Q: What does r2SCAN on HSE06 geometries give for the H–La complex (H_{i}–La_{Zr}) in zircon-type ZrSiO4 (charge -1, spin 1/2, about C1 symmetry, nucleus: O with 1 Si at 1.61 Å and 2 Zr at 2.20 to 2.22 Å, 2.22 Å from the atom with the most spin) (remark: this charge is never the stable one)?
A: The ¹⁷O quadrupolar coupling constant CQ is -2.52 MHz and the spin density integrated over the atom's Voronoi cell is 0.030 electrons.